A (101̄1)-oriented film of LN (about 9 Å thick, with S for the outermost O) was studied in r2SCAN, where its E_vac − E_VBM equals 7.26 eV.
Within PBE, B at the C position (B_C) in Si₄CGe₃ in P1 (1 in 4) (remark: doubtful: it includes the strain energy of another functional's geometry) is found to have a substitutional energy of -0.95 eV.
A (101̄0) slab of InGa₅P₃As₃ in P31m (12.0 Å film) was studied in PBE, where its electron affinity (EA) equals 3.89 eV.
Cs₄Ba₃Na₅ in Amm2 was studied in LDA, where its volume per atom equals 55.7 Å^3/atom.
hexagonal Pd2Ge in P-62m was studied in PW91, where its density of states within about 0.4 eV of the Fermi energy equals 0.229 states/eV per atom.
Within RPBE, a (101̄0)-oriented film of RhBi (about 7 Å thick, with Mg for the outermost Bi) (remark: doubtful) is found to have a density of states within about 0.2 eV of the Fermi energy of 0.590 states/eV per atom.
A neutral Ga vacancy in Ga2AlP3 in Cm (30-atom cell) was studied in r2SCAN, where its total magnetic moment per cell equals 3.001 μ_B and its maximum local spin moment equals 0.289 μ_B.
Within HSE06@PBE, a 2D sheet of In₄Se₃S in Pm (2 layers) is found to have a theoretical Eg (direct) of 1.834 eV.
Within HSE06@PBE, a (0 1 0) slab of AlB₂N₃ in Cm (4.0 Å film) is found to have a theoretical Eg (direct) of 2.584 eV.
A (112̄0) slab of InGaNAs in P3m1 (7.6 Å film) was studied in PBE, where its theoretical Eg (direct) equals 0.545 eV.
Within PBE, Sn at the Ga position (Sn_Ga) (site 1 of 4) in Ga₄AlAs₅ in R3m (1 in 12) is found to have a unit cell dimension a of 4.118 angstrom, a c-axis lattice parameter of 50.15 angstrom, a mean dopant–neighbour distance over the 4 closest atoms of 2.673 angstrom and a volumetric strain based on volume per atom of 2.642 %.
The (10-10) surface of Ta2V3Si in P63/mmc (4.2 Å film) was studied in PBEsol, where its surface formation energy equals 3.22 J/m2.
Pd at the Pt position (Pd_Pt) in PtInGa in F4̄3m (1 in 8) was studied in PBEsol, where its density of states within about 0.4 eV of the Fermi energy equals 0.426 states/eV per atom.
Within PBEsol, a neutral Al vacancy (V_Al) in famatinite Ga₃AlAs₄ (40-atom cell) is found to have an average outward relaxation of the first-neighbor shell around the defect of -0.311 angstrom and a maximum displacement of a host atom from its unrelaxed position of 0.311 angstrom.
A (0 1 0) slab of Ge₂BiSbTe₅ in Cm (6.2 Å film) was studied in HSE06 (remark: doubtful: differences from other cells or methods may come from unequal k-meshes, smearings or other settings), where its theoretical Eg equals 1.12 eV.
Within PET-OMat-S (machine-learned potential), Ni₅Ag₂ in C2/m is found to have a volume per atom of 12.7 Å^3/atom.